Simulation summary

crystal	symmetry	system	method	remark	formation energy from the elements [eV atom⁻¹]
Bi2Ge3O9	P63/m	-	MACE-MPA-0 (machine-learned potential)	-	-1.7
ZrVS2Se2	P2/m	sheet, 1L	rev-vdW-DF2	-	-1.0
La8Sb2SeS5	Fmmm	-	N12	doubtful: it includes the strain energy of another functional's geometry	-1.8
Sc3Mn2IrSn3	Amm2	-	PET-OMat-S (machine-learned potential)	-	-0.5